N2H4* → NH2NH* + H* on Ru(0001) precovered with 2.0 tmm nm⁻², 1.02 nm² cell, tmm: trimethylenemethane / RPBE//rev-vdW-DF2 / activation barrier from the adsorbed reactant: 0.84 eV / reverse activation barrier from the separately adsorbed products: 1.60 eV / energy of the transition state less that on the clean surface, both relative to the gas: 0.44 eV
surface step chd* → cyclo[CH2CHCHCHCHCH]* + H* on the Rh(111) surface carrying 3.0 preadsorbed CH2CHCH2 per nm², 1.01 nm² cell, chd: 1,3-cyclohexadiene / RPBE//rev-vdW-DF2 (remark: the layer rearranges into a higher form than its reference, and a lower one may exist; the barrier may be too high, as the path starts above the reactants' lowest state; the reactant is unbound in this method, so this means little) / activation barrier from the adsorbed reactant: 0.53 eV
the reaction N2H4* → NH2NH* + H* on Mo(110) precovered with 2.9 (CH3)3CN per nm², 1.75 nm² cell / rev-vdW-DF2 (remark: this method missed its lab check on clean surfaces' barriers) / activation barrier from the adsorbed reactant: 0.51 eV / reverse activation barrier from the separately adsorbed products: 2.03 eV
migration of the cyclo[CCHCHCHCH] ligand from Ir(cyclo[CCHCHCHCH])(cod)* onto the Ir(100) surface, leaving Ir(cod)*, cod: 1,5-cyclooctadiene / rev-vdW-DF2 (remark: this method missed its lab check; an adsorbate's ring lies on the surface, and has nearly left its metal; only an estimate, as no saddle converged) / activation barrier from the adsorbed reactant: 0.34 eV